Relaxed structures from a DFT study of Ir on Si's site at the 90° Shockley partial in Si (Fd-3m)

They can include metastable forms and reference structures, such as a clean host or a free molecule. Learned potentials proposed many of the starting structures, and made any amorphous part.

The defect in the dipole's cell (IrSi575, net moment 1 μB), relaxed in r2SCAN:
576
Lattice="18.8602 -18.9094 0.0129 21.0645 18.9094 -0.0214 0 0 15.3992" pbc="T T T"
Si 19.64 -16.151 0.022
Si 21.828 -15.348 0.021
Si 15.064 -13.006 0.015
Si 21.736 -12.99 0.015
Si 17.286 -12.206 0.016
Si 23.922 -12.159 0.012
Si 10.547 -9.875 0.014
Si 17.258 -9.842 0.013
Si 23.899 -9.817 0.008
Si 19.485 -9.054 0.011
Si 19.519 -6.694 0.011
Si 26.131 -6.692 -0.001
Si 8.26 -5.886 0.009
Si 15.069 -5.901 0.005
Si 21.747 -5.902 0.007
Si 28.344 -5.923 0.021
Si 34.826 -3.651 -0.001
Si 28.392 -3.575 0.027
Si 15.168 -3.534 0.003
Si 21.854 -3.543 0.007
Si 3.682 -2.757 0.021
Si 17.442 -2.759 0.004
Si 24.089 -2.751 -0.002
Si 17.738 -0.409 0.012
Si 1.085 0.396 0.034
Si 20.256 2.745 0.004
Si 34.029 2.684 0.023
Si 7.339 2.791 0.002
Si 13.742 2.895 0.016
Si 22.505 3.543 0.003
Si 36.234 3.542 0.011
Si 15.951 3.605 0.006
Si 29.36 5.818 -0.005
Si 16.013 5.941 0.009
Si 22.613 5.902 0.001
Si 31.601 6.631 -0.005
Si 18.224 6.708 0.002
Si 24.856 6.68 0.002
Si 24.89 9.047 0.001
Si 11.642 9.066 -0.01
Si 18.248 9.054 0.005
Si 13.848 9.829 0.024
Si 20.456 9.847 -0.002
Si 27.125 9.831 0.013
Si 20.424 12.202 -0.002
Si 27.102 12.206 0.001
Si 16.029 12.928 -0.005
Si 22.632 12.994 -0.005
Si 22.539 15.353 -0.005
Si 18.118 16.126 -0.005
Si 3.35 -0.398 0.083
Si 7.63 0.428 0.072
Si 13.828 12.163 0.057
Si 30.608 -2.845 0.151
Si 13.348 0.612 0.263
Si 31.178 -0.607 0.676
Si 11.135 0.616 1.255
Si 33.371 -0.616 1.683
Si 11.72 -3.428 1.805
Si 10.576 2.868 1.759
Si 18.527 -15.346 1.949
Si 18.419 -12.99 1.94
Si 25.023 -12.957 1.923
Si 13.892 -12.261 1.939
Si 20.627 -12.198 1.937
Si 13.891 -9.868 1.93
Si 20.596 -9.842 1.933
Si 27.186 -9.816 1.907
Si 16.13 -9.066 1.939
Si 29.404 -9.09 1.925
Si 9.43 -9.048 1.94
Si 22.805 -9.041 1.934
Si 29.402 -6.769 1.932
Si 16.166 -6.69 1.941
Si 22.835 -6.691 1.931
Si 9.435 -6.642 1.929
Si 18.413 -5.909 1.937
Si 25.051 -5.906 1.925
Si 11.687 -5.829 1.868
Si 25.144 -3.554 1.925
Si 4.835 -3.534 1.95
Si 18.519 -3.545 1.939
Si 33.761 -2.907 1.939
Si 20.771 -2.753 1.929
Si 14.058 -2.704 1.908
Si 21.046 -0.401 1.912
Si 27.619 -0.423 1.877
Si 23.317 0.39 1.86
Si 37.72 0.401 1.927
Si 23.624 2.739 1.91
Si 4.075 2.761 1.936
Si 16.964 2.755 1.936
Si 32.735 3.374 1.926
Si 19.191 3.544 1.932
Si 25.921 3.492 1.902
Si 6.226 3.609 1.906
Si 12.709 3.731 1.921
Si 32.717 5.79 1.917
Si 19.295 5.899 1.928
Si 25.986 5.866 1.913
Si 12.732 6.039 1.93
Si 28.249 6.616 1.945
Si 14.947 6.741 1.934
Si 21.518 6.696 1.926
Si 8.341 6.77 1.862
Si 28.267 9.021 1.929
Si 14.951 9.069 1.946
Si 21.554 9.056 1.926
Si 17.154 9.842 1.931
Si 23.779 9.846 1.924
Si 17.122 12.183 1.933
Si 23.756 12.211 1.924
Si 19.312 12.985 1.925
Si 25.979 13.009 1.926
Si 19.218 15.335 1.922
Si 21.402 16.142 1.92
Si 21.089 18.501 1.933
Si 16.327 -16.15 1.951
Si 31.594 -6.003 2.018
Si 27.361 -2.78 1.954
Si 7.059 -2.707 1.957
Si 14.529 -0.375 2.009
Si 4.48 0.414 2.003
Si 16.747 0.4 1.96
Si 30.383 2.651 1.972
Si 31.58 -3.675 2.092
Si 6.793 -0.339 2.108
Si 29.818 0.345 2.311
Si 11.233 -0.343 3.462
Si 34.264 0.335 3.695
Si 9.466 3.685 3.695
Si 26.089 -9.066 3.839
Si 12.775 -9.036 3.846
Si 26.094 -6.738 3.849
Si 12.793 -6.636 3.824
Si 24.079 -2.757 3.846
Si 10.66 -2.651 3.753
Si 24.299 -0.403 3.819
Si 36.574 -0.42 3.795
Si 26.518 0.372 3.769
Si 33.982 2.7 3.833
Si 13.682 2.783 3.826
Si 22.526 3.539 3.838
Si 36.207 3.529 3.842
Si 22.628 5.902 3.843
Si 9.448 6.01 3.764
Si 24.874 6.682 3.837
Si 24.91 9.058 3.841
Si 27.151 9.855 3.847
Si 20.415 12.192 3.85
Si 27.148 12.249 3.843
Si 22.621 12.985 3.846
Si 22.522 15.341 3.844
Si 18.113 16.143 3.843
Si 19.647 -16.146 3.875
Si 21.832 -15.341 3.873
Si 15.061 -13.014 3.86
Si 21.732 -12.991 3.863
Si 17.285 -12.216 3.863
Si 23.924 -12.193 3.858
Si 10.547 -9.877 3.861
Si 17.261 -9.851 3.86
Si 23.889 -9.849 3.855
Si 19.486 -9.061 3.858
Si 19.522 -6.701 3.856
Si 28.309 -6.034 3.854
Si 15.054 -5.873 3.864
Si 21.746 -5.905 3.855
Si 8.324 -5.807 3.862
Si 28.334 -3.726 3.862
Si 34.824 -3.618 3.89
Si 15.128 -3.495 3.869
Si 21.852 -3.549 3.85
Si 8.312 -3.391 3.854
Si 3.658 -2.765 3.865
Si 17.422 -2.745 3.866
Si 3.338 -0.405 3.874
Si 17.723 -0.395 3.92
Si 1.107 0.405 3.853
Si 13.43 0.425 3.9
Si 19.995 0.394 3.87
Si 20.273 2.746 3.85
Si 26.988 2.701 3.864
Si 7.293 2.893 3.858
Si 29.326 3.42 3.95
Si 15.898 3.554 3.855
Si 29.355 5.817 3.903
Si 15.989 5.907 3.858
Si 31.608 6.628 3.851
Si 18.205 6.685 3.851
Si 11.64 6.776 3.851
Si 18.237 9.034 3.851
Si 11.636 9.096 3.858
Si 13.853 9.821 3.877
Si 20.444 9.836 3.851
Si 13.84 12.146 3.91
Si 16.022 12.951 3.866
Si 30.467 -2.861 4.026
Si 7.704 0.603 4.124
Si 29.911 -0.608 4.528
Si 9.908 0.607 5.124
Si 27.696 -0.607 5.521
Si 10.444 2.852 5.628
Si 11.711 -3.437 5.739
Si 33.417 -0.431 5.725
Si 37.701 0.394 5.714
Si 8.354 6.751 5.715
Si 21.105 18.509 5.748
Si 16.295 -16.158 5.794
Si 18.503 -15.358 5.797
Si 18.409 -12.999 5.792
Si 25.021 -12.943 5.797
Si 13.937 -12.21 5.786
Si 20.619 -12.208 5.79
Si 20.586 -9.852 5.787
Si 13.913 -9.834 5.771
Si 27.193 -9.825 5.76
Si 9.43 -9.052 5.788
Si 16.149 -9.05 5.782
Si 22.794 -9.059 5.78
Si 29.398 -9.061 5.794
Si 16.181 -6.683 5.778
Si 22.818 -6.712 5.781
Si 29.397 -6.738 5.803
Si 9.434 -6.65 5.785
Si 31.601 -5.994 5.845
Si 18.426 -5.907 5.781
Si 25.029 -5.94 5.775
Si 11.681 -5.835 5.763
Si 4.821 -3.551 5.779
Si 25.093 -3.604 5.777
Si 18.534 -3.548 5.778
Si 27.302 -2.891 5.768
Si 20.785 -2.752 5.778
Si 33.707 -2.795 5.789
Si 7.03 -2.71 5.771
Si 14.018 -2.697 5.817
Si 21.067 -0.403 5.788
Si 4.321 0.409 5.825
Si 16.588 0.406 5.844
Si 23.306 0.402 5.768
Si 16.951 2.748 5.781
Si 4.077 2.773 5.786
Si 23.601 2.752 5.774
Si 19.187 3.537 5.771
Si 25.875 3.527 5.77
Si 32.856 3.504 5.793
Si 6.234 3.631 5.802
Si 12.656 3.585 5.754
Si 12.7 5.931 5.762
Si 19.293 5.895 5.773
Si 25.97 5.893 5.773
Si 32.78 5.877 5.776
Si 14.912 6.698 5.783
Si 21.52 6.687 5.768
Si 28.226 6.663 5.798
Si 14.934 9.039 5.799
Si 21.555 9.047 5.77
Si 28.257 9.048 5.78
Si 17.144 9.813 5.777
Si 23.779 9.834 5.767
Si 17.123 12.153 5.775
Si 23.752 12.199 5.766
Si 19.307 12.985 5.772
Si 25.972 12.994 5.766
Si 19.219 15.343 5.77
Si 21.406 16.146 5.769
Si 31.578 -3.67 5.902
Si 6.529 -0.375 5.885
Si 14.265 -0.335 5.946
Si 30.632 2.681 5.885
Si 31.232 0.374 6.18
Si 9.815 -0.374 7.309
Si 26.779 0.336 7.539
Si 10.41 -2.683 7.596
Si 24.456 -0.408 7.638
Si 34.517 0.369 7.614
Si 9.463 3.677 7.587
Si 9.44 6.001 7.641
Si 19.635 -16.151 7.723
Si 21.825 -15.348 7.722
Si 15.066 -13.001 7.718
Si 21.735 -12.99 7.715
Si 17.288 -12.205 7.719
Si 23.92 -12.16 7.713
Si 10.548 -9.869 7.716
Si 17.26 -9.839 7.714
Si 23.898 -9.818 7.709
Si 12.783 -9.057 7.699
Si 19.486 -9.053 7.712
Si 26.106 -9.035 7.686
Si 12.814 -6.67 7.675
Si 19.52 -6.692 7.711
Si 26.129 -6.694 7.7
Si 8.261 -5.886 7.709
Si 15.07 -5.899 7.705
Si 21.748 -5.901 7.708
Si 28.341 -5.925 7.724
Si 28.387 -3.579 7.732
Si 34.812 -3.637 7.687
Si 8.187 -3.512 7.699
Si 15.169 -3.532 7.704
Si 21.856 -3.542 7.708
Si 3.682 -2.757 7.719
Si 17.443 -2.758 7.703
Si 24.091 -2.751 7.7
Si 17.739 -0.408 7.711
Si 36.726 -0.413 7.669
Si 1.085 0.397 7.733
Si 19.978 0.395 7.692
Si 20.254 2.745 7.7
Si 27.021 2.699 7.662
Si 34.004 2.703 7.729
Si 7.339 2.791 7.702
Si 13.742 2.894 7.715
Si 22.501 3.544 7.694
Si 36.216 3.544 7.713
Si 15.952 3.605 7.704
Si 29.356 5.835 7.714
Si 16.013 5.941 7.707
Si 22.612 5.902 7.698
Si 31.607 6.639 7.701
Si 11.644 6.744 7.683
Si 18.225 6.707 7.7
Si 24.855 6.681 7.696
Si 24.89 9.048 7.697
Si 11.641 9.067 7.691
Si 18.248 9.052 7.703
Si 13.847 9.83 7.725
Si 20.456 9.847 7.696
Si 27.124 9.835 7.703
Si 20.424 12.202 7.695
Si 27.102 12.209 7.696
Si 16.022 12.938 7.689
Si 22.632 12.994 7.693
Si 22.539 15.353 7.693
Si 18.107 16.132 7.692
Si 3.35 -0.398 7.783
Si 7.631 0.428 7.772
Si 29.328 3.441 7.753
Si 13.825 12.165 7.76
Si 30.6 -2.843 7.864
Si 13.349 0.612 7.962
Si 31.135 -0.597 8.374
Si 11.135 0.616 8.954
Si 33.343 -0.614 9.372
Si 11.721 -3.427 9.506
Si 10.577 2.868 9.459
Si 18.417 -12.992 9.642
Si 25.023 -12.957 9.623
Si 13.888 -12.263 9.642
Si 20.625 -12.199 9.639
Si 13.889 -9.87 9.632
Si 20.595 -9.843 9.634
Si 27.187 -9.815 9.607
Si 16.129 -9.067 9.64
Si 29.404 -9.088 9.627
Si 9.43 -9.047 9.643
Si 22.804 -9.041 9.635
Si 29.402 -6.767 9.635
Si 16.165 -6.69 9.641
Si 22.836 -6.691 9.632
Si 9.436 -6.641 9.63
Si 18.413 -5.91 9.637
Si 25.051 -5.905 9.626
Si 11.687 -5.828 9.57
Si 25.144 -3.553 9.628
Si 4.835 -3.534 9.648
Si 18.519 -3.546 9.639
Si 33.753 -2.903 9.63
Si 20.77 -2.753 9.629
Si 14.058 -2.703 9.608
Si 21.046 -0.402 9.611
Si 27.614 -0.419 9.588
Si 23.318 0.389 9.561
Si 37.712 0.399 9.619
Si 23.604 2.74 9.608
Si 4.075 2.761 9.635
Si 16.964 2.755 9.634
Si 32.716 3.376 9.65
Si 19.19 3.544 9.629
Si 25.889 3.5 9.593
Si 6.226 3.61 9.605
Si 12.711 3.73 9.62
Si 32.711 5.792 9.627
Si 19.295 5.899 9.626
Si 25.976 5.875 9.611
Si 12.733 6.038 9.63
Si 14.948 6.74 9.633
Si 21.518 6.696 9.623
Si 28.232 6.65 9.636
Si 8.341 6.771 9.562
Si 28.259 9.043 9.627
Si 14.953 9.067 9.644
Si 21.554 9.056 9.623
Si 17.154 9.842 9.627
Si 23.778 9.846 9.621
Si 17.121 12.184 9.625
Si 23.756 12.211 9.621
Si 19.312 12.985 9.621
Si 25.979 13.009 9.623
Si 19.216 15.336 9.615
Si 21.4 16.142 9.616
Si 21.084 18.501 9.629
Si 16.312 -16.153 9.651
Si 18.516 -15.348 9.65
Si 31.593 -6.001 9.724
Si 27.361 -2.776 9.658
Si 7.059 -2.707 9.656
Si 14.529 -0.375 9.709
Si 4.481 0.414 9.702
Si 16.747 0.4 9.659
Si 31.575 -3.674 9.8
Si 6.794 -0.34 9.807
Si 30.359 2.669 9.776
Si 29.805 0.356 10.037
Si 11.234 -0.342 11.162
Si 34.259 0.317 11.389
Si 9.467 3.684 11.395
Si 26.094 -9.058 11.539
Si 12.771 -9.041 11.549
Si 12.791 -6.639 11.526
Si 24.076 -2.756 11.547
Si 10.66 -2.65 11.453
Si 24.298 -0.403 11.522
Si 36.572 -0.424 11.49
Si 1.106 0.404 11.549
Si 26.515 0.379 11.479
Si 13.684 2.783 11.526
Si 22.516 3.54 11.538
Si 22.624 5.904 11.543
Si 9.448 6.01 11.464
Si 24.869 6.687 11.538
Si 18.237 9.035 11.549
Si 24.906 9.062 11.541
Si 20.445 9.836 11.549
Si 27.146 9.864 11.549
Si 20.415 12.191 11.547
Si 27.145 12.255 11.544
Si 22.621 12.984 11.545
Si 22.522 15.341 11.541
Si 18.116 16.139 11.54
Si 19.647 -16.147 11.571
Si 21.833 -15.341 11.571
Si 15.051 -13.027 11.564
Si 21.734 -12.99 11.563
Si 17.277 -12.223 11.565
Si 23.927 -12.189 11.557
Si 10.544 -9.884 11.566
Si 17.256 -9.857 11.56
Si 23.894 -9.844 11.555
Si 19.483 -9.065 11.559
Si 19.519 -6.704 11.557
Si 26.104 -6.727 11.55
Si 28.32 -6.014 11.556
Si 15.052 -5.875 11.564
Si 21.744 -5.906 11.555
Si 8.323 -5.806 11.563
Si 28.353 -3.698 11.567
Si 21.85 -3.55 11.551
Si 34.829 -3.626 11.576
Si 15.127 -3.497 11.569
Si 8.312 -3.39 11.554
Si 3.657 -2.767 11.564
Si 17.421 -2.745 11.565
Si 3.337 -0.406 11.571
Si 17.722 -0.395 11.62
Si 13.431 0.425 11.6
Si 19.994 0.394 11.569
Si 20.267 2.746 11.551
Si 26.949 2.72 11.557
Si 33.957 2.673 11.553
Si 7.294 2.893 11.557
Si 36.191 3.517 11.551
Si 15.9 3.554 11.555
Si 15.99 5.906 11.557
Si 29.326 5.857 11.594
Si 31.593 6.617 11.56
Si 18.207 6.686 11.55
Si 11.641 6.775 11.551
Si 11.637 9.095 11.558
Si 13.856 9.818 11.576
Si 13.843 12.141 11.609
Si 16.026 12.945 11.559
Si 30.486 -2.819 11.736
Si 29.256 3.477 11.729
Si 7.704 0.603 11.824
Si 29.942 -0.534 12.272
Si 9.908 0.607 12.824
Si 27.71 -0.587 13.231
Si 10.444 2.852 13.327
Si 11.71 -3.437 13.438
Si 33.463 -0.483 13.433
Si 37.702 0.389 13.41
Si 8.355 6.751 13.413
Si 21.107 18.508 13.445
Si 16.3 -16.162 13.492
Si 18.507 -15.359 13.494
Si 18.409 -13.001 13.491
Si 25.022 -12.942 13.496
Si 13.906 -12.25 13.486
Si 20.619 -12.208 13.489
Si 13.897 -9.861 13.471
Si 20.587 -9.852 13.486
Si 27.194 -9.824 13.459
Si 9.427 -9.053 13.488
Si 16.136 -9.066 13.482
Si 22.795 -9.057 13.479
Si 29.399 -9.06 13.492
Si 9.433 -6.65 13.485
Si 16.173 -6.694 13.478
Si 22.82 -6.71 13.481
Si 29.4 -6.736 13.501
Si 31.604 -5.995 13.541
Si 18.42 -5.913 13.48
Si 25.031 -5.936 13.474
Si 11.68 -5.836 13.463
Si 4.82 -3.551 13.48
Si 18.53 -3.553 13.478
Si 25.098 -3.599 13.476
Si 27.306 -2.874 13.467
Si 20.78 -2.755 13.477
Si 33.735 -2.829 13.493
Si 7.029 -2.71 13.471
Si 14.018 -2.698 13.517
Si 21.062 -0.405 13.488
Si 4.319 0.408 13.523
Si 16.588 0.406 13.544
Si 23.301 0.401 13.469
Ir 30.573 2.598 13.499
Si 16.952 2.749 13.483
Si 4.078 2.773 13.484
Si 23.587 2.752 13.475
Si 32.758 3.39 13.528
Si 19.187 3.537 13.474
Si 25.856 3.532 13.473
Si 6.235 3.631 13.5
Si 12.657 3.585 13.453
Si 32.737 5.805 13.481
Si 12.701 5.93 13.461
Si 19.293 5.896 13.475
Si 25.963 5.898 13.474
Si 14.914 6.697 13.483
Si 21.52 6.687 13.47
Si 28.215 6.677 13.502
Si 14.936 9.036 13.498
Si 21.554 9.047 13.471
Si 28.251 9.058 13.484
Si 17.145 9.812 13.476
Si 23.779 9.835 13.469
Si 17.125 12.152 13.473
Si 23.751 12.199 13.467
Si 19.309 12.983 13.471
Si 25.972 12.994 13.469
Si 19.222 15.339 13.468
Si 21.408 16.144 13.468
Si 31.592 -3.67 13.595
Si 6.528 -0.374 13.584
Si 14.265 -0.336 13.646
Si 31.338 0.411 13.917
Si 9.814 -0.374 15.009
Si 26.771 0.342 15.236
Si 10.409 -2.683 15.296
Si 24.452 -0.409 15.337
Si 34.544 0.355 15.319
Si 27.031 2.7 15.341
Si 29.37 3.412 15.309
Si 9.463 3.677 15.286
Si 9.44 6.001 15.34
Si 12.781 -9.061 15.396
Si 26.107 -9.033 15.384
Si 12.813 -6.674 15.373
Si 8.186 -3.511 15.398
Si 36.748 -0.42 15.374
Si 19.977 0.396 15.392
Si 11.644 6.743 15.381
